{"compound": "SrSnTe2", "space_group": "R-3m", "method": "PET-OMat-S (machine-learned potential)", "minimum optical phonon frequency ω_min at the Γ point (imaginary modes negative) [cm^-1]": 54.21}
{"compound": "Mg2ZnSSe2", "space_group": "P3m1", "system": "keeping the Cd2ZnSSe2 lattice", "method": "DFT (r2SCAN)", "minimum optical phonon frequency ω_min at the Γ point (imaginary modes negative) [cm^-1]": 33.92}
{"compound": "ScZn2", "space_group": "P6/mmm", "system": "biaxially strained by -2% in the (0001) plane", "method": "PET-OMat-S (machine-learned potential)", "minimum optical phonon frequency ω_min at the Γ point (imaginary modes negative) [cm^-1]": 111.3}
{"compound": "MgNiP", "space_group": "P-6m2", "method": "DFT (PBEsol)", "minimum optical phonon frequency ω_min at the Γ point (imaginary modes negative) [cm^-1]": 203.5, "basal-plane ρ_e-ph at 300 K [uOhm cm]": 8.748, "phonon-limited electrical resistivity ρ_c at 300 K [uOhm cm]": 20.29, "e-ph coupling constant": 0.365, "mean free path l_e of conduction electrons at 300 K [nm]": 9.355}
{"compound": "Rb2NaCaF6", "space_group": "Fm-3m", "method": "hybrid DFT (HSE06)", "minimum optical phonon frequency ω_min at the Γ point (imaginary modes negative) [cm^-1]": -37.75}
{"compound": "TiAgZnIn", "space_group": "P4mm", "method": "PET-OMAD-S (machine-learned potential)", "minimum optical phonon frequency ω_min at the Γ point (imaginary modes negative) [cm^-1]": 80.61}
{"compound": "MgCdVO4", "space_group": "Cm", "method": "DFT (r2SCAN)", "minimum optical phonon frequency ω_min at the Γ point (imaginary modes negative) [cm^-1]": 82.14}
{"compound": "TiTaCu2", "space_group": "Fm-3m", "method": "PET-OMAD-S (machine-learned potential)", "minimum optical phonon frequency ω_min at the Γ point (imaginary modes negative) [cm^-1]": 118.7}
{"compound": "CuZn2Al", "space_group": "Pmmn", "method": "PET-OMAD-S (machine-learned potential)", "remark": "doubtful: it relaxed to a cell whose proportions differ from the given one's by over 8%", "minimum optical phonon frequency ω_min at the Γ point (imaginary modes negative) [cm^-1]": 76.27}
{"compound": "IrPd7", "space_group": "Fm-3m", "method": "PET-MAD-S 1.6 (machine-learned potential)", "minimum optical phonon frequency ω_min at the Γ point (imaginary modes negative) [cm^-1]": 95.28}
{"compound": "SrCaLa4In2N2", "space_group": "I4/mmm", "system": "+3.6% uniaxial strain along [110]", "method": "CHGNet 0.3.0 (machine-learned potential)", "minimum optical phonon frequency ω_min at the Γ point (imaginary modes negative) [cm^-1]": -269.0}
{"compound": "Y4AsBiSb2", "space_group": "Cmmm", "system": "biaxially strained by -2.4% in the (001) plane", "method": "MACE-MPA-0 (machine-learned potential)", "minimum optical phonon frequency ω_min at the Γ point (imaginary modes negative) [cm^-1]": 54.48}